Calculated properties

formula & space group & system & method & remark & result \\
\hline
RbHg4Bi3 & P4/mmm & - & DFT (PBEsol) & doubtful & electronic DOS in a window of about ±0.2 eV centered on the Fermi energy 0.442 states/eV per atom \\
AgAuBi8 & C222 & - & MS2 & doubtful & electronic DOS in a window of about ±0.2 eV centered on the Fermi energy 0.396 states/eV per atom \\
Ti5Co3 & P4/mmm & at 3 GPa & DFT (PBEsol) & - & electronic DOS in a window of about ±0.2 eV centered on the Fermi energy 0.871 states/eV per atom; spin polarization near EF 0.32 %; maximum spin magnetic moment on a single atom 0.369 μ_B \\
hexagonal hafnium diboride & - & - & TPSS & - & electronic DOS in a window of about ±0.2 eV centered on the Fermi energy 0.103 states/eV per atom \\
La2Ir3CuGa4 & P-4m2 & -1% (110) biaxial strain & r2SCAN+SOC & - & electronic DOS in a window of about ±0.2 eV centered on the Fermi energy 0.673 states/eV per atom \\
VPt & Pm-3m & lattice parameters set to TiPt values & PBEsol+SOC & - & electronic DOS in a window of about ±0.2 eV centered on the Fermi energy 1.723 states/eV per atom; maximum spin magnetic moment on a single atom 1.669 μ_B; largest absolute orbital contribution to an atom's magnetic moment 0.083 μ_B \\
chromium (Cr) & Im-3m & +0.5% (001) biaxial strain & OFR2 & - & electronic DOS in a window of about ±0.2 eV centered on the Fermi energy 0.658 states/eV per atom; ⟨vF⟩ 5.407 10⁵ m/s; elastic strain energy 0.998 meV/atom; mean in-plane stress (negative in compression) 2.947 GPa \\
Mn3Pt & Pm-3n & - & r2SCAN meta-GGA & not the ground state & electronic DOS in a window of about ±0.2 eV centered on the Fermi energy 0.688 states/eV per atom; spin polarization near EF -51.12 %; polycrystalline shear modulus in the Voigt-Reuss-Hill approximation 50.18 GPa; modulus of elasticity (Hill average) 132.6 GPa; C11 228.0 GPa; C12 71.31 GPa \\
VSnS2Se2 & Pm & +3% biaxial strain in the (100) plane & r2SCAN+rVV10 & - & electronic DOS in a window of about ±0.2 eV centered on the Fermi energy 0.457 states/eV per atom; spin polarization near EF 54.30 %; maximum spin magnetic moment on a single atom 1.245 μ_B \\
palladium silicide (Pd2Si) & P63/mmc & - & r2SCAN meta-GGA & - & electronic DOS in a window of about ±0.2 eV centered on the Fermi energy 0.412 states/eV per atom \\
nickel disulfide (NiS2) & P63mc & ε_[11-20] = -2.4%, uniaxial & rVV10 & - & electronic DOS in a window of about ±0.2 eV centered on the Fermi energy 0.376 states/eV per atom; elastic strain energy 4.220 meV/atom; σ_uniaxial (tensile > 0) -3.414 GPa \\
TaNbWMo & F-43m & +0.75% uniaxial strain along [001] & MS1 & - & electronic DOS in a window of about ±0.2 eV centered on the Fermi energy 0.601 states/eV per atom; ⟨vF⟩ 7.838 10⁵ m/s; elastic strain energy 0.691 meV/atom; σ_uniaxial (tensile > 0) 2.026 GPa \\
ordered Zr0.5Ti0.5Se2 & P2/m & -2% (001) biaxial strain & HSE06+D3(BJ) & - & electronic DOS in a window of about ±0.2 eV centered on the Fermi energy 0.077 states/eV per atom; elastic strain energy 6.168 meV/atom; mean in-plane stress (negative in compression) -2.292 GPa \\
BaMoH6 & R-3m & - & EV93 & - & electronic DOS in a window of about ±0.2 eV centered on the Fermi energy 0.158 states/eV per atom; spin polarization near EF 12.98 %; maximum spin magnetic moment on a single atom 2.245 μ_B \\
Ga2SSe2 & Immm & - & DFT (PBEsol) & - & electronic DOS in a window of about ±0.2 eV centered on the Fermi energy 0.326 states/eV per atom \\
ordered Zr2Te2.5S0.5 & C2/m & - & DFT (PBEsol) & doubtful & electronic DOS in a window of about ±0.2 eV centered on the Fermi energy 0.355 states/eV per atom \\
HfAu5 & Cmmm & lattice parameters set to HfRh5 values & DFT (PBEsol) & - & electronic DOS in a window of about ±0.2 eV centered on the Fermi energy 0.486 states/eV per atom \\
LiPtSn & F-43m & - & r2SCAN meta-GGA & - & electronic DOS in a window of about ±0.2 eV centered on the Fermi energy 0.440 states/eV per atom; ⟨vF⟩ 8.879 10⁵ m/s; polycrystalline shear modulus in the Voigt-Reuss-Hill approximation 16.49 GPa; modulus of elasticity (Hill average) 46.59 GPa; C11 109.8 GPa; C12 77.92 GPa \\
Mo2SnSe6 & Cm & - & DFT-LDA & - & electronic DOS in a window of about ±0.2 eV centered on the Fermi energy 0.330 states/eV per atom \\
MgSnSTe & P4/mmm & at 2 GPa & r2SCAN meta-GGA & - & electronic DOS in a window of about ±0.2 eV centered on the Fermi energy 0.029 states/eV per atom \\
Sc4AsSe4 & C2/m & - & HSE06 hybrid DFT & - & electronic DOS in a window of about ±0.2 eV centered on the Fermi energy 0.223 states/eV per atom \\
Pb2Hg2SeTe3 & R-3m & - & HSE06 hybrid DFT & - & electronic DOS in a window of about ±0.2 eV centered on the Fermi energy 0.156 states/eV per atom \\
NdRu2AsP & I4mm & lattice parameters set to LaRu2AsP values & r2SCAN meta-GGA & - & electronic DOS in a window of about ±0.2 eV centered on the Fermi energy 0.930 states/eV per atom; spin polarization near EF 51.10 %; maximum spin magnetic moment on a single atom 2.978 μ_B \\
In4AlN4Sb & R3m & -2% biaxial strain in the (0001) plane & r2SCAN meta-GGA & - & electronic DOS in a window of about ±0.2 eV centered on the Fermi energy 0.147 states/eV per atom; elastic strain energy 10.35 meV/atom; mean in-plane stress (negative in compression) -4.809 GPa \\
CaCoSb2 & P4/nmm & at 6 GPa & DFT-LDA & - & electronic DOS in a window of about ±0.2 eV centered on the Fermi energy 0.560 states/eV per atom; spin polarization near EF 9.06 %; maximum spin magnetic moment on a single atom 0.532 μ_B \\
Ni3AuO & Pm-3m & - & DFT (PBEsol) & - & electronic DOS in a window of about ±0.2 eV centered on the Fermi energy 1.117 states/eV per atom; polycrystalline shear modulus in the Voigt-Reuss-Hill approximation 54.34 GPa; modulus of elasticity (Hill average) 150.1 GPa; C11 308.4 GPa; C12 160.9 GPa; C44 44.22 GPa \\
ZrVW & Imma & ε_[001] = +1.2%, uniaxial & DFT (PBEsol) & - & electronic DOS in a window of about ±0.2 eV centered on the Fermi energy 1.166 states/eV per atom; elastic strain energy 0.915 meV/atom; σ_uniaxial (tensile > 0) 1.534 GPa \\
Zr2Ag2Tl3Sn & Fmmm & - & rMS-RPBEl & - & electronic DOS in a window of about ±0.2 eV centered on the Fermi energy 0.410 states/eV per atom \\
IrCuAl2 & Cmme & -2.4% uniaxial strain along [010] & HSEsol & - & electronic DOS in a window of about ±0.2 eV centered on the Fermi energy 0.055 states/eV per atom; elastic strain energy 8.013 meV/atom; σ_uniaxial (tensile > 0) -8.176 GPa \\
MnFeCoNi5 & Amm2 & - & r2SCAN+rVV10 & - & electronic DOS in a window of about ±0.2 eV centered on the Fermi energy 0.522 states/eV per atom; spin polarization near EF -46.67 %; maximum spin magnetic moment on a single atom 3.545 μ_B \\
Sc2Pd4ZnIn & R-3m & +1.5% (11-20) biaxial strain & vdW-DF-cx & - & electronic DOS in a window of about ±0.2 eV centered on the Fermi energy 0.548 states/eV per atom \\
MoPd7 & P-6m2 & - & PBEsol+SOC & - & electronic DOS in a window of about ±0.2 eV centered on the Fermi energy 0.932 states/eV per atom \\